Computed values

compound	space group	case	theory	remark	aluminum-27 A-tensor principal value closest to zero [MHz]	aluminum-27 A-tensor principal value ranked second by magnitude [MHz]	²⁷Al principal hyperfine constant Aii (largest in magnitude) [MHz]
alpha-Al2O3	R-3c	As on Al's site, charge -1, spin 1/2, about C3 symmetry, nucleus: Al with 6 O at 1.87 to 1.98 Å, 3.19 Å from the atom with the most spin	DFT-HSE06	the isotropic part lacks core polarization	-4.75	-7.63	-7.63
wurtzite AlN	P63mc	N on Al's site, charge +3, spin 1/2, about Cs symmetry, nucleus: Al with 4 N at 1.86 to 1.89 Å, 1.88 Å from the atom with the most spin, mean of 2 alike	DFT-HSE06	the isotropic part lacks core polarization	-27.1	-30.7	-31.5